First-principles data

Q: What does PET-OMat-S (machine-learned potential) give for TaVPt2 in P4/mmm?
A: The softest optical mode frequency at q = 0 (negative if unstable) is 39.64 cm^-1.

Q: What does GLLB-SC give for anatase (titanium(IV) oxide)?
A: The computed E_g^dir is 4.618 eV.
As measured, it has a smallest direct gap of 3.5 eV (anatase).

Q: What does HSE give for Co3RuNi4Si4 in P-1 (biaxially strained by -1% in the (100) plane)?
A: The computed bandgap is 0.00 eV.

Q: What does PET-OMat-S+D3(BJ) (machine-learned potential) give for Sn6Ge5Si5 in P3m1?
A: The softest optical mode frequency at q = 0 (negative if unstable) is 25.62 cm^-1.

Q: What does MS-PBEl give for SrHg4Ge3 in P4/mmm?
A: The average volume per atom is 24.3 Å³ per atom.

Task: estimate the GGA-PBEsol result for Ni5PbAs in P4/mmm.
Answer: average DOS within approximately ±0.2 eV of the Fermi level 0.655 states/eV per atom, shear modulus (VRH average) 44.88 GPa, Hill-averaged Young's modulus 123.9 GPa, C11 230.9 GPa, C12 140.4 GPa and C13 147.2 GPa

Task: estimate the rSCAN result for NaAlSiS4 in I-4.
Answer: E_f -1.15 eV atom⁻¹

Q: What does DFT-LDA give for TiMnAs in P-62m (magnetic moments in a 120° arrangement) (remark: doubtful: the average over energy may be far from the value at the Fermi level itself, and can even change the other way)?
A: The average DOS within approximately ±0.2 eV of the Fermi level is 0.595 states/eV per atom.

Q: What does WC give for platinum dinitride in Pa-3 (biaxially strained by +0.8% in the (001) plane) (remark: doubtful)?
A: The electron effective mass is 0.69 m_0.

Task: estimate the r²SCAN result for Nb2GaC in R-3m.
Answer: average DOS within approximately ±0.2 eV of the Fermi level 0.432 states/eV per atom, mean Fermi speed 5.007 10⁵ m/s, shear modulus (VRH average) 78.25 GPa, Hill-averaged Young's modulus 204.5 GPa, C11 317.9 GPa and C12 96.25 GPa

Task: estimate the HSE result for Cr5Al2CN2 in R-3m (remark: not the ground state; doubtful: it includes the strain energy of another functional's geometry).
Answer: E_f -0.13 eV atom⁻¹

Q: What does HSE give for Cu2HgPbS2Te2 in Fmm2 (remark: doubtful: it includes the strain energy of another functional's geometry)?
A: The E_f is -0.18 eV atom⁻¹.

Q: What does DFT-LDA give for ZrVNi2Si4 in P4mm?
A: The average DOS within approximately ±0.2 eV of the Fermi level is 0.763 states/eV per atom and the largest on-site spin moment is 0.000 Bohr magnetons.

Task: estimate the GGA-PBEsol result for Fe2CoNi in P4/mmm (biaxially strained by -4.5% in the (110) plane) (remark: doubtful).
Answer: strain energy 68.88 meV/atom

Task: estimate the r2SCAN+D3(BJ) result for Hf5S6Te4 in P3m1 (biaxially strained by +2.25% in the (0001) plane).
Answer: strain energy 9.439 meV/atom and average in-plane stress (σ_xx + σ_yy)/2 (tensile > 0) 2.784 GPa

Q: What does r²SCAN give for copper metagermanate in R3c (remark: doubtful)?
A: The average of the 3 shortest interatomic distances from the Cu site is 2.018 Å.